Simulation summary

Compound	Case	Functional	Remark	Nuclear quadrupole coupling constant C_Q of ¹⁷O [MHz]
amorphous InGaZnO4	O atom (bonded to 2 In and 1 Ga; 2.94 Å from the defect) at an O vacancy holding one H (charge -1; as H on metal; the missing O was bonded to 2 In and 1 Ga; nearest metals Ga at 2.1 Å, Ga at 2.3 Å, In at 2.6 Å, In at 2.8 Å and In at 3.5 Å)	LAK on r2SCAN geometries	such values missed their lab check; a learned potential made the glass; it may ionize in a larger cell; metals trap two of the electrons, and in HSE06 such forms are almost never as stable as charge +1	4.54